Compound; System; Method; Remark; Size of the quadrupole coupling C_Q of ¹¹⁵In (mean over 11 sites where that is In) [MHz]; Size of the quadrupole coupling C_Q of ¹¹⁵In (lowest of 11 sites where that is In) [MHz]; Size of the quadrupole coupling C_Q of ¹¹⁵In (highest of 11 sites where that is In) [MHz]; Scatter (1σ) of the size of the quadrupole coupling C_Q of ¹¹⁵In (over 11 sites where that is In) [MHz]; Size of the quadrupole coupling C_Q of ¹¹⁵In (mean over the 7 sites where it's bonded to 4 O) [MHz]; Size of the quadrupole coupling C_Q of ¹¹⁵In (mean over the 3 sites where it's bonded to 5 O) [MHz]
amorphous In-Ga-Zn-O (In:Ga:Zn = 1:2:1); metal with a share of the trapped electrons at an O vacancy (charge 0); r²SCAN; "such values missed their lab check, which had only other elements; a learned potential made the glass; some sites include a lasting rearrangement of the glass"; 288; 147; 380; 77; 310; 209